α-cristobalite SiO2(101) surface with a single-silanol density of 4.9 nm⁻², reaction O-SiMe3* + N2O → O-SiMe2(OMe)* + N2 (oxidant's insertion; following O-H* + SiMe3(NMe2) → O-SiMe3* + HNMe2; the grafted Si is bonded to one O of the surface), 1.63 nm² cell / rev-vdW-DF2//r²SCAN+rVV10 (remark: not checked against measurements) / pre-reaction adsorption energy, negative when bound: -0.24 eV / reaction energy with both reactants and products at infinite separation: -2.88 eV / overall reaction energy at the best site found, separated reactants to separated products: -2.93 eV / ΔE_rxn from the separated reactants to the adsorbed products, prior to desorption: -3.01 eV / energy required to desorb the gaseous product: 0.13 eV
B substituted for one Ta atom 3.7 Å beneath the N-terminated (10-11) surface of ε-TaN, B relaxes off the site / rev-vdW-DF2 (remark: this method missed its lab check on pure metals) / ΔE_sub (B from BH3(g) − 3/2 H2(g), Ta to Ta(s)): 3.56 eV